The (11-1) surface of Mg2Sn2AsP3 (C2) (against: TiO2) was studied in band alignment (HSE06, as a correction to r2SCAN+rVV10) (remark: about 0.7 eV less on a face of like energy), where its energy barrier for hole transfer from rutile-phase TiO2 calculated with HSE06 equals -2.58 eV and its lower of the electron and hole barriers from rutile TiO2 at the HSE06 level equals -2.58 eV.